| Formula | Space group | Functional | G-modulus [GPa] | Tensile modulus [GPa] |
|---|---|---|---|---|
| Dy5Mg24 | I-43m, No. 217 | r²SCAN | 23 | 59 |